Computed values

With r²SCAN, we obtain for YCuZrS4 [Imma] (at 300 K) a phonon frequency at which cumulative κ<sub>lat</sub> reaches 50% of the total of 38 cm⁻¹ and a phonon frequency at which cumulative κ<sub>lat</sub> reaches 90% of the total of 119 cm⁻¹.
Calculations on BiI3 [P-31m] (at 300 K) with r²SCAN+rVV10 yield a phonon frequency at which cumulative κ<sub>lat</sub> reaches 50% of the total of 20 cm⁻¹ and a phonon frequency at which cumulative κ<sub>lat</sub> reaches 90% of the total of 52 cm⁻¹.
Calculations on AlCs<sub>2</sub>P<sub>3</sub>O<sub>10</sub> [P2<sub>1</sub>/c, monoclinic] (for T = 600 K) with r²SCAN yield a phonon frequency at which cumulative κ<sub>lat</sub> reaches 50% of the total of 42 cm⁻¹ and a phonon frequency at which cumulative κ<sub>lat</sub> reaches 90% of the total of 469 cm⁻¹.
Calculations on Al<sub>4</sub>GeS<sub>7</sub> [Pmn2<sub>1</sub>, orthorhombic] (for T = 300 K) with r²SCAN yield a phonon frequency at which cumulative κ<sub>lat</sub> reaches 50% of the total of 143 cm⁻¹ and a phonon frequency at which cumulative κ<sub>lat</sub> reaches 90% of the total of 360 cm⁻¹.
Calculations on Pt (platinum) (for T = 300 K) with r²SCAN yield a phonon frequency at which cumulative κ<sub>lat</sub> reaches 50% of the total of 89 cm⁻¹ and a phonon frequency at which cumulative κ<sub>lat</sub> reaches 90% of the total of 138 cm⁻¹.
With r²SCAN, we obtain for LaAs<sub>2</sub>P<sub>3</sub> [P2<sub>1</sub>/m, monoclinic] (for T = 300 K) a phonon frequency at which cumulative κ<sub>lat</sub> reaches 50% of the total of 53 cm⁻¹ and a phonon frequency at which cumulative κ<sub>lat</sub> reaches 90% of the total of 197 cm⁻¹.
With r²SCAN, we obtain for CaAsP [Pm] (at 300 K) a phonon frequency at which cumulative κ<sub>lat</sub> reaches 50% of the total of 60 cm⁻¹ and a phonon frequency at which cumulative κ<sub>lat</sub> reaches 90% of the total of 144 cm⁻¹.
With r²SCAN, we obtain for SrZnO<sub>2</sub> (strontium zinc oxide) [R-3m, rhombohedral] (for T = 600 K) a phonon frequency at which cumulative κ<sub>lat</sub> reaches 50% of the total of 58 cm⁻¹ and a phonon frequency at which cumulative κ<sub>lat</sub> reaches 90% of the total of 132 cm⁻¹.
Calculations on AlGa<sub>2</sub>AsTe<sub>3</sub> [Cm, monoclinic] (for T = 600 K) with r²SCAN+rVV10 yield a phonon frequency at which cumulative κ<sub>lat</sub> reaches 50% of the total of 44 cm⁻¹ and a phonon frequency at which cumulative κ<sub>lat</sub> reaches 90% of the total of 90 cm⁻¹.
Calculations on SnPt<sub>2</sub>O<sub>6</sub> [C2/m, monoclinic] (for T = 600 K) with r²SCAN+rVV10 yield a phonon frequency at which cumulative κ<sub>lat</sub> reaches 50% of the total of 105 cm⁻¹ and a phonon frequency at which cumulative κ<sub>lat</sub> reaches 90% of the total of 218 cm⁻¹.
Calculations on ZnCuF<sub>4</sub> [C2/c, monoclinic] (for T = 300 K) with r²SCAN yield a phonon frequency at which cumulative κ<sub>lat</sub> reaches 50% of the total of 54 cm⁻¹ and a phonon frequency at which cumulative κ<sub>lat</sub> reaches 90% of the total of 231 cm⁻¹.
With r²SCAN, we obtain for Sr2In2O5 [C2/m] (at 300 K) a phonon frequency at which cumulative κ<sub>lat</sub> reaches 50% of the total of 58 cm⁻¹ and a phonon frequency at which cumulative κ<sub>lat</sub> reaches 90% of the total of 169 cm⁻¹.
Calculations on MnB<sub>4</sub> (manganese tetraboride) [Pnnm, orthorhombic] (for T = 600 K) with r²SCAN yield a phonon frequency at which cumulative κ<sub>lat</sub> reaches 50% of the total of 176 cm⁻¹ and a phonon frequency at which cumulative κ<sub>lat</sub> reaches 90% of the total of 407 cm⁻¹.
With r²SCAN, we obtain for MgTiIr2 [Fm-3m] (at 600 K) a phonon frequency at which cumulative κ<sub>lat</sub> reaches 50% of the total of 79 cm⁻¹ and a phonon frequency at which cumulative κ<sub>lat</sub> reaches 90% of the total of 133 cm⁻¹.
With r²SCAN, we obtain for SnSi2As4 [P-42m] (at 600 K) a phonon frequency at which cumulative κ<sub>lat</sub> reaches 50% of the total of 53 cm⁻¹ and a phonon frequency at which cumulative κ<sub>lat</sub> reaches 90% of the total of 114 cm⁻¹.
Calculations on ZnInMoO4 [Imma] (at 300 K) with r²SCAN+U yield a phonon frequency at which cumulative κ<sub>lat</sub> reaches 50% of the total of 55 cm⁻¹ and a phonon frequency at which cumulative κ<sub>lat</sub> reaches 90% of the total of 137 cm⁻¹.